Calculated properties

Calculations on an isolated Ag impurity in B27 titanium monosilicide with r2SCAN meta-GGA (remark: it replaces Si) yield a heat of solution ΔH_sol at the solubility limit of 2.00 eV and a solute-induced volume change of 8.2 Å³ per solute atom.
Calculations on a dilute O_N center in B1 N3 Zr4 (Pm-3m, #221) with r2SCAN meta-GGA yield a heat of solution ΔH_sol at the solubility limit of 0.17 eV and a solute-induced volume change of 0.5 Å³ per solute atom.
Calculations on a dilute N_S center in copper germanium sulfide (Imm2, #44) with r2SCAN meta-GGA yield a heat of solution ΔH_sol at the solubility limit of 1.22 eV and a solute-induced volume change of -18.9 Å³ per solute atom.
Calculations on an isolated Si impurity in kagome iron monostannide (P6/mmm, #191) with r2SCAN meta-GGA (remark: it replaces Sn) yield a heat of solution ΔH_sol at the solubility limit of 1.26 eV and a solute-induced volume change of -10.1 Å³ per solute atom.